DFT results

At the vdW-DF3-opt2 level, ordered Sn0.25Ge0.75 in Pmn21 shows a density of states N(E) averaged over approximately EF ± 0.4 eV of 0.096 states/eV per atom. According to DFT-HSE06, NiPt2Au9 in C2/m (ε_biax = +3% in the (001) plane, all other strains zero) has a density of states N(E) averaged over approximately EF ± 0.4 eV of 0.375 states/eV per atom, a ΔE vs. the undeformed cell of 30.09 meV per atom and a mean in-plane stress σ∥ (positive = tensile) of 8.721 GPa. According to DFT-HSE06, Ge13C in I-4m2 (biaxially strained by -2% in the (001) plane) has a density of states N(E) averaged over approximately EF ± 0.4 eV of 0.040 states/eV per atom, a ΔE vs. the undeformed cell of 8.556 meV per atom and a mean in-plane stress σ∥ (positive = tensile) of -3.329 GPa. At the r²SCAN+rVV10 level, ZnPbSb2 in I-42d shows a density of states N(E) averaged over approximately EF ± 0.4 eV of 0.141 states/eV per atom. According to r²SCAN+SOC, Ca4La3YZn4 in Cm has a density of states N(E) averaged over approximately EF ± 0.4 eV of 0.916 states/eV per atom and a mixing enthalpy with respect to I4mm CaLaZn and I4mm CaYZn of 8.154 meV per atom. According to rVV10, VTiMo2Te8 in Pmm2 has a density of states N(E) averaged over approximately EF ± 0.4 eV of 0.671 states/eV per atom, a spin polarization ratio near the Fermi energy of -7.26 % and a largest atomic spin magnetic moment of 0.755 μB. At the DFT-PBEsol level, Ag4Zn2InGa in Cmmm shows a density of states N(E) averaged over approximately EF ± 0.4 eV of 0.285 states/eV per atom, a maximum phonon frequency at Γ (simulation cell) of 177.5 cm^-1 and a mixing enthalpy with respect to I4/mmm Ag2ZnIn and I4/mmm Ag2ZnGa of 6.210 meV per atom. At the DFT-PBEsol level, Hf3ZrV2N6 in P-6m2 shows a density of states N(E) averaged over approximately EF ± 0.4 eV of 0.496 states/eV per atom, a polycrystalline shear modulus in the Voigt-Reuss-Hill approximation of 144.4 GPa, a polycrystalline Young's modulus (Hill) of 370.2 GPa, an elastic stiffness c11 of 501.2 GPa, an elastic stiffness c12 of 162.4 GPa and an elastic stiffness c13 of 163.4 GPa.